First-principles data

a fit to the RPA's screening (on r2SCAN's bands) gives AgInF4 [R-3m] an inverse range of the screening of 1.44 Å⁻¹.
a fit to the RPA's screening (on r2SCAN's bands) predicts that InVO4 [Cmmm] has an inverse range of the screening of 1.39 Å⁻¹.
a fit to the RPA's screening (on r2SCAN's bands) gives α-Bi2O3 [P2_1/c] an inverse range of the screening of 1.29 Å⁻¹.
a fit to the RPA's screening (on r2SCAN's bands) gives TlAgF4 [R-3m] an inverse range of the screening of 1.33 Å⁻¹.